First-principles data

crystal & space group & experimental value & theory & modulus of rigidity [GPa] & Young's modulus (Y) [GPa] & Poisson ratio & mass density [g/cm³] & bulk modulus [GPa] & A^U \\
\hline
YSc3Au4 & R-3m & - & DFT (r2SCAN) & 35.4 & 95.1 & 0.34 & 10.3 & 99.2 & 0.60 \\
BaBi$_{4}$O$_{6}$Cl$_{2}$ & I4/mmm & - & r2SCAN+rVV10 & 30.1 & 76.1 & 0.27 & 7.80 & 46.0 & 1.5 \\
DyNi3Al9 & R32 & - & DFT (r2SCAN) & 86.6 & 207 & 0.20 & 4.68 & 114 & 0.02 \\
intermetallic Ti$_{3}$NiBi & P2$_{1}$/m & - & DFT (r2SCAN) & 46.4 & 121 & 0.31 & 7.60 & 104 & 0.74 \\
YFeC$_{2}$ (yttrium iron carbide) & Amm2 & - & DFT (r2SCAN) & 94.0 & 234 & 0.24 & 5.63 & 146 & 0.46 \\
intermetallic Sc$_{2}$IrAl$_{8}$ & P4/mmm & - & DFT (r2SCAN) & 73.9 & 180 & 0.21 & 4.40 & 105 & 0.11 \\
GeNb$_{2}$O$_{6}$ & R3m & - & DFT (r2SCAN) & 47.7 & 115 & 0.20 & 4.81 & 60.1 & 0.72 \\
La$_{3}$IrC$_{4}$ (lanthanum iridium carbide) & C2/m & - & DFT (r2SCAN) & 33.6 & 90.7 & 0.35 & 7.56 & 97.6 & 5.4 \\
Sr$_{2}$Cu$_{2}$O$_{5}$ (strontium copper oxide) & Pbam & - & DFT (r2SCAN) & 65.7 & 168 & 0.28 & 5.75 & 124 & 0.15 \\
CdZnTeSe & R3m & - & r2SCAN+rVV10 & 19.1 & 51.2 & 0.34 & 5.65 & 53.0 & 0.98 \\
SrBe$_{3}$O$_{4}$ (strontium beryllium oxide) & P$\bar{6}$2c & - & DFT (r2SCAN) & 84.9 & 214 & 0.26 & 3.65 & 147 & 0.80 \\
intermetallic CoNiGa$_{2}$ & P4/mmm & - & DFT (r2SCAN) & 76.9 & 201 & 0.31 & 8.98 & 175 & 0.95 \\
PtGaTaO$_{6}$ (platinum gallium tantalum oxide) & P4$_{2}$nm & - & DFT (r2SCAN) & 101 & 265 & 0.32 & 9.19 & 241 & 2.1 \\
intermetallic LaAuCd & P$\bar{6}$2m & - & DFT (r2SCAN) & 22.8 & 62.1 & 0.36 & 9.84 & 73.6 & 0.78 \\
Nb$_{21}$S$_{8}$ (niobium sulfide) & I4/m & - & DFT (r2SCAN) & 82.5 & 216 & 0.31 & 7.67 & 192 & 0.08 \\
Eu$_{2}$SnS$_{4}$ (europium tin sulfide) & Pbam & Eu2SnS4 (orthorhombic): density = 4.95 g/cm³ (calculated from X-ray cell) & r2SCAN+rVV10 & 34.3 & 87.1 & 0.27 & 5.47 & 63.3 & 0.17 \\
Ag$_{3}$BiTe$_{3}$ (silver bismuth telluride) & R$\bar{3}$ & - & r2SCAN+rVV10 & 15.0 & 39.8 & 0.33 & 7.80 & 38.5 & 0.47 \\
GeSiS3 & P21/c & - & r2SCAN+rVV10 & 13.7 & 33.7 & 0.23 & 2.82 & 17.9 & 3.3 \\
intermetallic Sr$_{2}$MgCu$_{2}$ & Immm & - & DFT (r2SCAN) & 15.9 & 41.1 & 0.29 & 4.09 & 33.0 & 0.40 \\
Sr$_{2}$MnN$_{3}$ (strontium manganese nitride) & P$\bar{1}$ & - & DFT (r2SCAN) & 49.7 & 127 & 0.28 & 4.88 & 92.5 & 0.60 \\
intermetallic MgTiPt$_{6}$ & P4/mmm & - & DFT (r2SCAN) & 104 & 271 & 0.30 & 17.1 & 231 & 0.27 \\
CaRhAu & Imma & - & DFT (r2SCAN) & 46.0 & 122 & 0.32 & 9.81 & 115 & 0.61 \\
NbV2S6 & C2/m & - & r2SCAN+rVV10 & 22.3 & 55.3 & 0.24 & 3.76 & 31.7 & 6.9 \\
SrHg2 & Imma & - & DFT (r2SCAN) & 13.6 & 35.6 & 0.31 & 9.48 & 28.2 & 0.69 \\
PrGeSi & Imma & - & DFT (r2SCAN) & 20.5 & 56.4 & 0.38 & 6.00 & 75.6 & 2.0 \\
intermetallic Pd$_{4}$PtCu$_{5}$ & P4/mmm & - & DFT (r2SCAN) & 48.3 & 133 & 0.38 & 11.8 & 182 & 5.8 \\
Sr$_{12}$P$_{5}$N$_{2}$ & C2/m & - & r2SCAN+rVV10 & 18.2 & 47.2 & 0.30 & 3.46 & 39.2 & 0.73 \\
Na$_{2}$CrF$_{4}$ (sodium chromium fluoride) & P2$_{1}$/c & - & r2SCAN+U & 23.6 & 61.3 & 0.30 & 3.26 & 49.4 & 0.65 \\
intermetallic TbPtAl & Pnma & - & DFT (r2SCAN) & 38.7 & 105 & 0.36 & 10.7 & 122 & 0.74 \\
Zr$_{5}$SnP$_{2}$ (zirconium tin phosphide) & I4/mcm & - & DFT (r2SCAN) & 78.1 & 195 & 0.25 & 6.71 & 130 & 0.04 \\
Ta2WRu & Fm-3m & - & DFT (r2SCAN) & 130 & 335 & 0.29 & 16.6 & 268 & 0.28 \\
La$_{8}$AsSe$_{4}$S$_{3}$ & R$\bar{3}$m & - & r2SCAN+rVV10 & 41.1 & 105 & 0.28 & 6.09 & 78.2 & 2.1 \\